Simulation summary

Co4Mo2NbHfSi4 (Pm, No. 6)
functional: DFT (PBE)
mean interatomic distance between niobium and its 11 nearest neighbouring atoms: 2.733 Å
mean interatomic distance between hafnium and its 11 nearest neighbouring atoms: 2.754 Å